Calculated properties

Crystal & Symmetry & Case & Method & Remark & Result \\
\hline
cubic SrO & #225 & (2 1 0) facet, slab with a stepped cut, 16.2 Å thick, in-plane periodicity 5.16 Å by 11.54 Å & r2SCAN & may depend on the slab's thickness; may be a surface state & ionisation potential (vacuum level minus highest occupied level) 3.70 eV \\
hexagonal NbB₂ & #191 & beryllium diffusion by exchange with a vacancy, replacing niobium, with a niobium-site vacancy as its partner & r2SCAN & - & net atomic charge of Be from Bader analysis, lowest-energy state 1.64 e; magnetic moment of Be in the lowest-energy state 0 Bohr magnetons; relaxation volume in the lowest-energy state -5.9 Å³; shortest Be-B distance in the lowest-energy state 1.88 angstrom \\
clean alpha-Al₂O₃ (1-102) & - & etch step CH3F(g) → CH3 (on 1 O) + F (on 1 Al) (CH3F breaking its C-F bond), lateral cell size: 1.22 nm² & HSE06-D3(BJ)//r2SCAN+rVV10 & - & calculated pre-reaction bandgap of the thin slab with surface states 5.74 eV; HOMO level of the slab before the etch step (E_vac = 0) -7.38 eV; energy of the lowest unoccupied state of the initial slab, referenced to vacuum -1.64 eV; calculated electronic band gap of the thin slab in the transition structure, with surface states included 4.10 eV; calculated electronic gap of the thin slab model with surface-bound products, counting surface states 5.66 eV \\
the reaction HCHO* → HCO* + H* on Rh(111) precovered with 1.9 (MeCp) per nm² & - & 1.57 nm² cell & rev-vdW-DF2 & this method missed its lab check on clean surfaces' barriers; any barrier to entering the layer is left out & apparent activation energy relative to the gas-phase reactant -1.03 eV \\
Ti substituting for Ru at the RuAl(110)/Si-terminated 3C-SiC(111) coincidence interface & - & one impurity atom per 1.64 nm², near-coincidence match of 13:20 surface cells, in-plane rotation 16.1°, misfit accommodated by straining SiC 0.8% and -1.3% & PBEsol & not checked against measurements; an idealized interface, with no sites tried inside the SiC & energy change on moving the solute from a substitutional site in bulk RuAl to the most stable segregation site -0.56 eV \\
2H-AlN & - & scandium atom occupying an aluminum lattice site next to a hydrogen interstitial (Sc_{Al}–Hᵢ), charge 0, spin 1/2, about Cs symmetry, nucleus: Al with 4 N at 1.87 to 1.89 Å, 3.98 Å from the atom with the most spin & r2SCAN on HSE06 geometries & this charge is never the stable one & ²⁷Al CQ 1.44 MHz; spin density integrated over the atom's Voronoi cell 0.011 electrons \\
near-interface V_Ga, fully strained (pseudomorphic) In₀.₅Ga₀.₅As on InP(001) & - & 5.2 Å into the In₀.₅Ga₀.₅As from interface 1, site bonded to 4 As & r2SCAN & one site in one model; a metastable level in HSE06; a broken-symmetry spin state; the same calculation in HSE06 missed its lab check & trap energy ET − EV for the -1/-2 transition, with respect to the In₀.₅Ga₀.₅As valence band 0.06 eV \\
reaction Ti(CH3CH(CH3)O)3* → TiO(CH3CH(CH3)O)2* + CH3CHCH3* on N/Ti-terminated TiN(100) & - & - & rev-vdW-DF2 & this method missed its lab check & forward barrier Ea,fwd, referenced to the adsorbed reactant 0.90 eV \\